DFT results

compound & space group & case & theory & result \\
\hline
Pb$_{2}$SSe & P4/mmm & (110) surface plane, slab thickness = 6.1 Å & revPBE & electron affinity 2.81 eV \\
GdY$_{2}$N$_{3}$ & P$\bar{3}$m1 & - & DFT-PBEsol & formation energy -1.84 eV/atom \\
TiS$_{2}$ & - & 2D sheet & DFT-PBE & E$_{vac}$ − E$_{VBM}$ 6.76 eV \\
SrHfSb$_{2}$Te$_{2}$ & P4mm & Sn$_{\mathrm{Sb}}$, sublattice concentration 1/8 & DFT-r2SCAN & ΔE$_{sub}$ 0.42 eV \\